Simulation summary

We ran PBEsol on r²SCAN+rVV10 geometries on a vacuum-separated ZrO2 (-111) slab containing 6 cation layers and constructed from the monoclinic structure (space group P21/c) (bare, doped with 2 N for O and 1 O vacancy per 44 Å² cell, dopants in the second cation layer) (remark: the same calculation in r2SCAN+rVV10 missed its lab check) and found that its segregation energy E_seg relative to the slab center (negative = favorable) is -0.138 eV per N. We ran PBEsol on r²SCAN+rVV10 geometries on a vacuum-separated HfO2 (-111) slab containing 6 cation layers and constructed from the monoclinic structure (space group P21/c) (bare, doped with 2 N for O and 1 O vacancy per 44 Å² cell, dopants in the outermost cation layer) (remark: the same calculation in r2SCAN+rVV10 missed its lab check) and found that its segregation energy E_seg relative to the slab center (negative = favorable) is -0.486 eV per N.